Simulation summary

Task: estimate the r2SCAN result for Pca2₁ ZrO₂ with 12.5% Fe on cation sites, compensated by vacancies on 3.12% of O sites (stress-free, one quasi-random Zr28Fe4O62 cell) (remark: not checked against measurements).
Answer: a lattice parameter 5.281 Å, lattice parameter b 5.057 Å and c-axis lattice constant 5.094 Å